{"formula": "Al3Ni2", "sg": "R-3m", "case": "(10-11) surface, 9.5 Å film", "xc": "PBEsol", "surface energy γ [J/m^2]": 1.60}
{"formula": "BaSrRh₄Ge₄(010) surface", "sg": "C2/m, #12", "case": "8.4 Å film", "xc": "PBEsol", "surface energy γ [J/m^2]": 1.33}